Computed values

DFT (LDA) run on manganese bromide in C2/m, +1.6% biaxial strain in the (001) plane (remark: doubtful) finished: electron effective mass = 2.05 mₑ
DFT (PBE) run on Hf2 S8 Ti1 Zr1 in P-42m, at 5 GPa (remark: doubtful) finished: electron effective mass = 0.59 mₑ
r2SCAN+rVV10 run on Ta2O5 in Pmm2, -3% biaxial strain in the (001) plane finished: electron effective mass = 0.60 mₑ
mBJ run on Nb1 O8 Sc2 Ta1 in P2 finished: electron effective mass = 2.04 mₑ
DFT (PBE) run on BaCaTi2O6 in P4mm (remark: doubtful) finished: electron effective mass = 0.71 mₑ
SCAN run on Lu1 O3 Y1 in P3m1, -1% biaxial strain in the (0001) plane (remark: doubtful) finished: electron effective mass = 0.52 mₑ
DFT (PBEsol) run on iron arsenic sulfide in P21/c, -1% biaxial strain in the (100) plane finished: electron effective mass = 2.49 mₑ
DFT (PBEsol) run on ordered Ge0.5Si0.5C in R3m finished: electron effective mass = 0.31 mₑ
PBEsol+SOC run on rocksalt strontium telluride, +0.8% biaxial strain in the (001) plane (remark: doubtful) finished: electron effective mass = 0.34 mₑ
SCAN run on K1 La1 O6 Sn2 in P4/mmm finished: electron effective mass = 0.23 mₑ
DFT (PBE) run on low quartz (silica), +3.6% biaxial strain in the (0001) plane, other dimensions held finished: electron effective mass = 3.33 mₑ; vs measured: SiO2 (amorphous): electron mass 0.5 m_e (film, tunnelling effective mass, thermally grown thin oxide, Fowler-Nordheim tunnelling)
PW91 run on CsRbCd2F6 in Fm-3m, +1% uniaxial strain along [111] finished: electron effective mass = 0.41 mₑ
GLLB-SC run on ZrSi2C3 in P63mc finished: electron effective mass = 0.61 mₑ
DFT (PBE) run on bixbyite scandia finished: electron effective mass = 1.14 mₑ
DFT (r2SCAN) run on ordered AlP0.5As0.5 in Ima2 finished: electron effective mass = 0.30 mₑ
PBEsol+D3(BJ) run on tetragonal potassium hexafluoroantimonate in P42/mcm finished: electron effective mass = 0.94 mₑ